Compound & System & Method & Remark & BDE at 0 K [eV] \\
\hline
loss of OH from TaO(OH)3 to give TaO(OH)2 in the gas phase & - & ωB97M-V//ωB97X-D3(BJ) & not checked against measurements & 5.49 \\
gas-phase dissociation SnH2(iPr) → SnH(iPr) + H & - & CCSD(T)//ωB97X-D3(BJ) & not checked against measurements & 2.01 \\
the gas-phase dissociation BBr2(SH) → BBr(SH) + Br & - & ωB97M-V//ωB97X-D3(BJ) & not checked against measurements & 4.23 \\
gas-phase dissociation MgMeCl → MgMe + Cl & - & B2GP-PLYP-D3(BJ)//ωB97X-D3(BJ) & not checked against measurements & 4.84 \\
gas-phase dissociation SiH3CH2SiH2Me → CH3SiH2CH2SiH2 + H & parent molecule: 1,3-disilabutane & CCSD(T)//ωB97X-D3(BJ) & not checked against measurements & 3.89 \\
cleavage of the SiCl2–F bond in gas-phase SiFCl2 & - & B2GP-PLYP-D3(BJ)//ωB97X-D3(BJ) & not checked against measurements & 4.64 \\
cleavage of the GeFCl2–F bond in gas-phase GeF2Cl2 & - & r²SCAN-D4//ωB97X-D3(BJ) & not checked against measurements & 5.06 \\
gas-phase dissociation AlMe2(CH2Ph) → AlMe(CH2Ph) + CH3 & - & ωB97M-V//ωB97X-D3(BJ) & not checked against measurements & 3.64 \\
gas-phase dissociation CoCp(CO)(NH3) → CoCp(CO) + NH3 & - & r²SCAN-D4//ωB97X-D3(BJ) & not checked against measurements; the double hybrid and the other functionals disagree; a ground state's spin is unsure & 0.53 \\
gas-phase dissociation CH2OMe → HCHO + CH3 & parent molecule: methoxymethyl radical & B2GP-PLYP-D3(BJ)//ωB97X-D3(BJ) & not checked against measurements & 0.31 \\
the gas-phase dissociation GeMe(OMe)3 → Ge(OMe)3 + CH3 & - & B2GP-PLYP-D3(BJ)//ωB97X-D3(BJ) & not checked against measurements & 3.41 \\
gas-phase dissociation SnMe3(vinyl) → SnMe2(vinyl) + CH3 & - & r²SCAN-D4//ωB97X-D3(BJ) & not checked against measurements & 2.65 \\
gas-phase dissociation MoCl4(PMe3)2 → MoCl4(PMe3) + PMe3 & - & B2GP-PLYP-D3(BJ)//ωB97X-D3(BJ) & not checked against measurements & 1.50 \\
loss of PF3 from Ir(CO)(PF3) to give Ir(CO) in the gas phase & - & PBE0-D3(BJ)//ωB97X-D3(BJ) & not checked against measurements & 1.92 \\
loss of NH2 from PH2(NH2) to give PH2 in the gas phase & - & B2GP-PLYP-D3(BJ)//ωB97X-D3(BJ) & not checked against measurements & 3.13 \\
the gas-phase dissociation Ru(allyl)Br → Ru(allyl) + Br & - & CCSD(T)//ωB97X-D3(BJ) & not checked against measurements & 3.61 \\